At the PET-OMat-S (machine-learned potential) level, tetragonal PbGeC₂ (P4̄m2) ([110] axis strained uniaxially by -1%) (remark: without LO-TO splitting) shows a highest zone-center phonon frequency of 618 cm-1.